ωB97M-V/SMD//B3LYP-D4 predicts that the aqueous Si(OH)3-CH2SiH3 + HF reaction (Si-C cleavage, SiC or SiCO cluster model) (3 further explicit waters, etchant at 1 mol/L, dissociative path) (remark: this method missed its lab check) has a free energy of the pre-reaction complex with respect to the isolated reactants at 25 °C of 16.9 kJ mol⁻¹, a Gibbs free energy change from the isolated reactants to the first transition state, which involves hydrogen transfer, at 25 °C of 156.4 kJ mol⁻¹, a ΔG for forming the first intermediate from the separated reactants at 25 °C, prior to bond cleavage of 155.0 kJ mol⁻¹, a Gibbs free energy of the second intermediate (bond cleaved, nothing in its place) relative to the separated reactants at 25 °C of 119.7 kJ mol⁻¹ and a ΔGPC relative to isolated reactants (T = 25 °C) of -83.0 kJ mol⁻¹.
r2SCAN+rVV10 predicts that H2S adsorbed on fluorinated monoclinic ZrO2(-111), with 18.0 F per nm² (coverage 0.75 per nm², intact) (remark: not checked against measurements; the surface is metastable, as it has a lower form; a bond of the surface opens) has an E_ads (negative for stable adsorption) of -0.64 eV.
LAK on r2SCAN geometries predicts that an O atom (bonded to 2 In and 2 Ga at 1.91 to 2.43 Å) in non-crystalline In–Ga–Zn oxide with [In]:[Ga]:[Zn] = 3:1:2 (defect-free, quenched sample 7) (remark: such values missed their lab check; a learned potential made the glass) has a nuclear quadrupole coupling constant C_Q of ¹⁷O of 4.56 MHz.
HSE06 on r2SCAN geometries predicts that an In atom (bonded to 5 O; 3.90 Å from the defect) at an O vacancy holding two H (charge 0; as two H on metals; the missing O was bonded to 2 Ga and 2 Zn; nearest metals Ga at 1.8 Å, Zn at 2.1 Å, Ga at 2.7 Å, Zn at 2.7 Å and Zn at 3.6 Å) in underdense amorphous InGaZnO4 of density 5.24 g/cm³ (remark: such values missed their lab check, which had only other elements; a learned potential made the glass; includes a lasting rearrangement of the glass) has a C_Q (e²qQ/h) of ¹¹⁵In of 172 MHz.